formula, symmetry, case, theory, result
cubic ordered Hf0.5Ti0.5Ru, "Fm-3m, no. 225", (001) in-plane biaxial strain of +2.4%, PBEsol, average volume per atom 15.9 Å^3/atom
Be5STe4, R3m, -1% biaxial strain in the (10-10) plane, PBEsol, average volume per atom 20.1 Å^3/atom
CaZnOS, P3m1, -, LC-ωPBE, average volume per atom 17.1 Å^3/atom
hexagonal YAlGe, "P-6m2, no. 187", -, HSE06, computed VBM–CBM gap 0.00 eV